{"compound": "Zr6ScGa2N3", "space_group": "No. 12", "method": "r²SCAN", "mean bond length between the Sc site and its 12 nearest neighbours [Å]": 3.157}